## bare GaN(10-10) surface, surface Ga atom (bonded to 3 N, and to O of the adsorbate; 0.1 Å below the adsorbate-free surface's top heavy atom) beside reacted AlMe2(OiPr) (split into C4H10AlO (on Ga and N) and CH3 (on Ga)), coverage 1.01 × 10¹⁴ cm⁻²
r2SCAN+rVV10 results
remark: other products may be lower
shortest Ga–N bond: 1.84 Å
length of the longest gallium–nitrogen bond: 1.95 Å
Ga–O bond length to the adsorbate: 2.02 Å